r²SCAN run on AgF2Rb in Pmmn finished: formation energy = -2.0 eV per atom
HSE06 with spin-orbit coupling run on Ba4F7SbTe2 in R3m finished: fraction of the CBM spin texture along a single axis (HSE06) = 50 %, CB-edge spin splitting Δ_c from HSE06 = 48 meV, bandgap calculated using HSE06 with SOC = 1.16 eV, valence-band-edge spin splitting calculated with HSE06 = 138 meV, Rashba parameter at the conduction band minimum (HSE06) = 1.03 eV Å, overall single-axis fraction of the CBM spin texture (HSE06) = 50 %
r2SCAN+rVV10 run on O4Sr2Ta in I4/mmm finished: volume = 14 A^3/atom
r²SCAN run on orthorhombic magnesium germanium nitride finished: m_h* along the heaviest direction = 3.56 m_0, energy separation between the highest and second-highest valence bands at the VBM k-point = 0.09 eV, smallest vertical gap to the next band up among states near the conduction band edge = 2.28 eV, minimum splitting between the top two valence bands near the VBM = 0.01 eV